| Crystal | Space group | System | Functional | Remark | Result |
|---|---|---|---|---|---|
| amorphous Al2O3 with 7.2 OH per nm², carrying the product of Mo(cht)(CO)3 → Mo(cht)(CO)2* + CO | - | H2 adsorbed, 1.11 nm² cell | HSE06-D3(BJ)//r2SCAN+rVV10 | not checked against measurements; one patch of a glass that a learned potential made; the slab has a lower form | energy change on adsorption of the intact molecule (negative if bound) -0.15 eV |
| amorphous In-Ga-Zn oxide (In:Ga:Zn = 2:2:1) | - | O atom (bonded to 1 In and 2 Ga at 1.86 to 2.18 Å), defect-free, quenched sample 6 | r2SCAN | such values missed their lab check; a learned potential made the glass; the sign means little, as η is near 1 | ¹⁷O quadrupole coupling C_Q (eQV_zz/h) 3.63 MHz; asymmetry η$_{Q}$ of the quadrupole coupling tensor 0.90 |
| interstitial Cu in amorphous Al$_{3}$O$_{3}$N | - | charge +1, mean over cells' lowest sites | r2SCAN | a learned potential made the glass | Q$_{B}$(Cu) 0.55 e; net spin magnetization 0 Bohr magnetons |
| monoclinic ZrO2 | P21/c | Si on Zr's site, net spin 1 μB at charge +1 and 0 μB at charge 0, in a metastable form at charge 0 | r2SCAN | it has rearranged away from the named sites; from an extrapolated curve; such barriers missed their lab check, and real ones can be far lower | Marcus barrier for electron capture in charge state +1 1.38 eV |
| amorphous InGaZnO4 with 6.9 OH per nm² | - | reaction BuSH → SBu* + H* (by S-H scission; BuSH = butanethiol), 1.16 nm² cell | rev-vdW-DF2//r2SCAN+rVV10 | r2SCAN+rVV10 missed its lab check on barriers; a lower path may exist; one patch of a glass that a learned potential made; the slab has a lower form | energy barrier with respect to the adsorbed state 0.47 eV; energy of the transition state with respect to the separated reactants -0.37 eV |
| tantalum nickel telluride (TaNiTe$_{2}$) | Pmna, no. 53 | r2SCAN structure, axes c < b < a | HSE06 + Boltzmann transport with a constant mean free path | the same calculation in r2SCAN missed its lab check; without dispersion, so weakly bound layers or chains may lie too far apart; so anisotropic that a polycrystal's value can lie far from the mean | ordinary low-field Hall coefficient R$_{H}$ for B ∥ a at 295 K (negative for electrons) -14.0 ×10⁻¹⁰ m³/C; low-field ordinary Hall constant at 295 K for a field applied along the b direction (positive if hole-like) 18.5 ×10⁻¹⁰ m³/C; ordinary weak-field Hall coefficient at 295 K with the field along the c axis (negative for electron-like carriers) -30.2 ×10⁻¹⁰ m³/C; direction-averaged ordinary low-field Hall coefficient R$_{H}$ at 295 K (negative for electrons) -8.60 ×10⁻¹⁰ m³/C |
| amorphous SiBCN with 8% H (modelled as Si28B24N54C8H10) | - | reaction Si-N + H2O → Si-OH + H-N of one molecule with one Si-N bond, at one 1.86 Å bond picked for a low transition state, with the attacked Si bonded to 3 N and 1 C, and the leaving N to 3 Si at angles of 107° and 119° to the bond | r2SCAN on r2SCAN+rVV10 geometries | the same calculation in r2SCAN+rVV10 missed its lab check on reaction energies; the glass is a bond-switching model; this glass's gap and easiest reactions may be those of defects | ΔE$_{rxn}$ (vs. free molecule + empty glass, negative = favourable) -1.66 eV |
| ALD surface step HCOOH* + Cl* → HCOO* + HCl* on Mo(110) with 8.0 nm⁻² of preadsorbed Cl | - | 1.12 nm² cell | harmonic transition-state theory on optB88-vdW//rev-vdW-DF2 | the same calculation in rev-vdW-DF2 missed its lab check on clean surfaces' barriers; the layer rearranges into a higher form than its reference, and a lower one may exist; the barrier may be far too high, as the path may not begin at the reactant's lowest pose; may be too fast, as any rise to the separated fragments isn't counted | 200 °C forward rate constant per site at unit coverages, log10(k/s⁻¹) 3.1; 300 °C forward rate constant per site at unit coverages, log10(k/s⁻¹) 5.1; 400 °C forward rate constant per site at unit coverages, log10(k/s⁻¹) 6.5 |